formula	space group	case	method	result
CuNbO2(CO3)	P2_1	-	r2SCAN+rVV10	net magnetic moment μ 0.0 μB per atom
Zr3Co3GaGe2	P-62m	-	r²SCAN	shear modulus G 89 GPa; Young's modulus E 222 GPa
rhodium vanadate	Pnc2	-	SCAN	K0 221 GPa
Ba3Sn3Bi4	Cm	-	r²SCAN	net magnetic moment μ 0.0 μB per atom
magnesium selenide	I4/mcm	-	r²SCAN	volume 28 Å³/atom
Fe2PdSi2	I4/mmm	no spin	r²SCAN	shear modulus G 31.8 GPa; Young's modulus E 90.1 GPa
TiTa2O7	P2_1/c	no spin	r2SCAN+rVV10	volume 11 Å³/atom
ZrNbWN5	Cmc2_1	-	r²SCAN	net magnetic moment μ 0.0 μB per atom
Ti4Cu11Zn	Pm-3m	-	r²SCAN	ρ_calc 7.80 g/cm3; crystal binding energy relative to isolated atoms 4.04 eV/atom; DOS at EF 0.629 per eV per atom
zinc-blende GeSi	-	-	the RPA on a second structure type (on r2SCAN's orbitals)	RPA total energy of the NaCl-type polymorph relative to this structure 453 meV atom⁻¹; magnitude of the RPA total-energy difference relative to the rocksalt (B1) phase 453 meV atom⁻¹
Fe3Ir4Ga	Im-3m	-	r²SCAN	K0 257 GPa
Fe3Ge	I4/mmm	(111) surface	r²SCAN	E_vac − EF 4.3 eV
Hf2CO2	C2/m	-	r2SCAN+rVV10	net magnetic moment μ 0.0 μB per atom
CoAuO2	P6_3/mmc	(10-10) face, no spin	r²SCAN	E_vac − EF 4.9 eV
IrTeO6	R-3	-	r²SCAN	volume 11 Å³/atom
CsPt2Al	I-42d	-	r²SCAN	ρ_calc 8.35 g/cm3; decomposition energy (negative if stable) 576 meV atom⁻¹; crystal binding energy relative to isolated atoms 4.00 eV/atom
Mg3Ru2In5	P4/mmm	-	r²SCAN	calculated Eg 0.0 eV
PtAlNbO6	P-1	-	r²SCAN	heat of formation -2.2 eV/atom
ZnPdScF7	C222_1	-	r²SCAN	largest atomic magnetic moment 1.39 μB; saturation magnetization 0.00 T; energy gain of the FM state over the most stable alternative spin configuration -24 meV per magnetic atom
Mn2Rh2S5	Pca2_1	-	r2SCAN+rVV10	heat of formation -0.8 eV/atom
ZrMoGa3	Pmma	-	r²SCAN	net magnetic moment μ 0.0 μB per atom
ZrIr2Pt	P4/mmm	(221) face	r²SCAN	surface energy γ 2.7 J m⁻²
BaGe2As2	P4_2mc	-	r²SCAN	calculated direct band gap 0.65 eV
zinc thiogallate	P-42m	-	HSE	calculated Eg 3.2 eV